DFT results

We ran PBEsol on BiSn3SbSe6 [P312] and found that its density of electronic states g(E) within roughly 0.4 eV on either side of the Fermi level is 0.169 states/eV per atom, its G_VRH is 18.75 GPa, its Young's modulus (Voigt–Reuss–Hill average) is 48.88 GPa, its highest phonon frequency at q = 0 for the cell used in the calculation is 163.7 1/cm, its polycrystalline Poisson's ratio ν (Hill average) is 0.303 and its longitudinal wave velocity of the polycrystalline aggregate is 3.273 km s⁻¹.